compound & system & method & remark & formation energy (charge +2) [eV] \\
\hline
self-trapped holes (a peroxide at charge +2) in amorphous InGaZnO4 (cooled at 270 K/ps) & on atoms within a few Å of an O site at the top of the valence band, originally bonded to Zn at 1.94 Å, Zn at 1.99 Å, Zn at 2.00 Å, In at 2.22 Å, Fermi level at the conduction band minimum, against the perfect film & HSE06 hybrid DFT & a learned potential made the glass; not checked against measurements, and a related check on crystals missed; one site in one model & 3.46 \\